Compound	Symmetry	Theory	Result
orthorhombic TlAgUSe₃	Cmcm	r2SCAN+rVV10	largest spin moment within a sphere 2.01 μB; best other order less best altermagnet -24 meV per magnetic atom
monoclinic Sc₆P₅S	C2/m	r2SCAN meta-GGA	states at the Fermi level per eV per atom of its element (Sc 3d) 0.27; states at the Fermi level per eV per atom of its element (P 3p) 0.051; states at the Fermi level per eV per atom of its element (S 3p) 0.035